DFT-r2SCAN gives the (11-20) surface of Ba2AlNbO6 (P63mc) a surface energy of 0.9 J/m2.
DFT-r2SCAN predicts that the (101) surface of Pd3Bi (Pmma) has a surface energy of 1.1 J/m2.
DFT-r2SCAN predicts that the (401̄) surface of Y₅Ni₁₀Al₂ (Cm, monoclinic) (spin-unpolarized) has a surface energy of 1.6 J/m2.
DFT-r2SCAN gives the (310) surface of Ba₄Pt₆O₁₉ (I23, cubic) a surface energy of 1.3 J/m2.
r2SCAN+rVV10 predicts that the (101) surface of PtRuP₈F₂₄ (Amm2, orthorhombic) (remark: perhaps lowered by a distortion) has a surface energy of 0.1 J/m2.
r2SCAN+rVV10 predicts that the (0001) surface of LiMgPtGa (P6₃mc, hexagonal) has a surface energy of 0.8 J/m2.
DFT-r2SCAN predicts that the (100) surface of Sc₃Ti₄WTc₄Ru₄ (Fm3̄m, cubic) has a surface energy of 2.6 J/m2.
DFT-r2SCAN gives the (31-1) surface of Ba2Cu2ThS5 (C2/m) a surface energy of 0.5 J/m2.
r2SCAN+rVV10 predicts that the (001) surface of Sr₄(CN₂)N₂ (Pnma, orthorhombic) has a surface energy of 0.7 J/m2.
DFT-r2SCAN predicts that the (210) surface of PtBe (P213) has a surface energy of 2.0 J/m2.
r2SCAN+rVV10 gives the (110) surface of ordered In₀.₅Al₀.₅Se (C2/c, monoclinic) a surface energy of 0.1 J/m2.
DFT-r2SCAN gives the (101) surface of K₃BaTcSb₃F₂₄ (Pmm2, orthorhombic) a surface energy of 0.2 J/m2.
DFT-r2SCAN predicts that the (102) surface of Cd₂PCl (I4̄2d, tetragonal) has a surface energy of 0.4 J/m2.
DFT-r2SCAN predicts that the (100) surface of half-Heusler NbFeSb (spin-unpolarized) has a surface energy of 2.4 J/m2.
DFT-r2SCAN predicts that the (101) surface of Sc4TiTaC5 (C2) has a surface energy of 1.6 J/m2.
DFT-PBEsol gives the (101̄1) surface of Ta₂C (P3̄m1, trigonal) a surface energy of 3.2 J/m2.